Crystal, Theory, E − E_initial [eV]
"Si: the Si(001) surface with 1 O, 1 Si and 1 H added, structure 525789", PBEsol, -1.56